Computed values

reaction MoH2Cp2* → MoH2(Cp)* + (Cp)* on Mo(110) precovered with 11.4 NH per nm², cell cross-section 1.75 nm^2 by rev-vdW-DF2 -> transition-state Mo–C bond length for the bond being broken 2.89 Å, absolute value of the transition-state imaginary frequency, frozen slab 73 cm^-1, q_ads(TS), net Bader charge -0.56 e, ZPE(TS) − ZPE(reactant state) -0.09 eV